Calculated properties

Calculations on the monoclinic MnC2O4·2H2O (001) surface in C2/c, monoclinic (outermost layer 2 O, subsurface CH2, from the bulk band edges) with hybrid DFT (HSE06) yield a VBM depth below vacuum of 7.7 eV.